First-principles data

compound	symmetry	method	bulk modulus [GPa]	observed
tungsten carbide (WC)	P6₃mc, hexagonal	PET-MAD-S 1.6 (machine-learned potential)	261	WC (WC type, P-6m2): bulk modulus 384 GPa